Simulation summary

TiSb2 [I4/mcm] | linear response in PBEsol | dimensionless e-ph coupling constant: 0.10
InFeLi₂O₄ [Amm2, #38] | r2SCAN | E_form: -1.9 eV atom⁻¹
barium zincate (BaZnO₂) [P3₁21, #152] | a calculation of effective masses (r2SCAN on HSE06's structure, without spin-orbit coupling) | mean hole effective mass mh*: 4.60 m_0 | electron DOS mass: 0.39 m_0 | smallest principal value of the conduction-band effective mass tensor: 0.37 m_0 | heaviest principal electron mass: 0.42 m_0 | splitting between the lowest and next conduction bands at the conduction band minimum: 1.69 eV | valence-band DOS effective mass: 5.61 m_0
tetragonal AuCsCl₃ perovskite | r2SCAN with spin-orbit coupling | r2SCAN+SOC band gap: 0.53 eV
GaPBr₄Cl₄ [P-4m2, #115] | PET-MAD, harmonic (on a structure that the potential relaxed and DFT didn't) | lowest zone-center optical phonon frequency (MLIP, imaginary shown as negative): 3 cm-1 | highest zone-centre mode wavenumber from an ML force field neglecting LO/TO splitting: 633 cm-1 | lowest phonon frequency at cell-doubling wavevectors from a machine-learning potential (negative if imaginary): -15 cm-1 | frequency of the most unstable phonon mode with a machine-learned interatomic potential (negative, or 0 if all modes are stable): -15 cm-1 | upper limit of the phonon spectrum predicted by an ML potential: 649 cm-1
Pd₃Ti [I4/mmm, #139] | PBEsol | ρ(300 K) for 8 nm × 8 nm wire: 20.1 μΩ·cm
In₂Mg₂Li [Immm, #71] | r2SCAN | density: 4.39 g/cc | energy relative to competing phases: 19 meV atom⁻¹ | E_coh: 2.17 eV atom⁻¹ | density of states at the Fermi level: 0.29 per eV per atom
Th₃SiP₈O₂₈ [P1, #1] | r2SCAN | net magnetic moment μ: 0.0 μB per atom
sodium hexafluoroarsenate (NaAsF₆) [Cm, #8] | r2SCAN, of the electrons alone, at long wavelengths | refractive index (RI): 1.315 | refractive index anisotropy (Δn): 0.011
elpasolite Cs2NaScF6 [Fm-3m] | r2SCAN (remark: without LO-TO splitting) | highest optical phonon frequency at Γ: 481 cm-1
ZnMnO2 [Pmc21] | r2SCAN+U | maximum magnetic moment on an individual atom: 4.02 μ_B | magnetic polarization J: 0.00 T | FM stabilisation energy against the most favourable competing order: -82 meV per magnetic atom
rubidium tin bromide (RbSnBr₃) [Imma, #74] | r2SCAN+rVV10 | V/N: 37 Å^3/atom